LaRhP [I41md], C substituting for P, 1/10 substitution; r2SCAN+SOC (remark: doubtful: it includes the strain energy of another functional's geometry); substitution energy E_sub: 3.38 eV